DFT results

At the phonons alone in PBEsol, at 300 K level, the W-Be compound WBe2 (space group Fd-3m) shows a 300 K mean free path of conduction electrons of 28.1 nm.
According to phonons alone in PBEsol, at 300 K, CuAu-type NaBi has a 300 K mean free path of conduction electrons of 6.6 nm.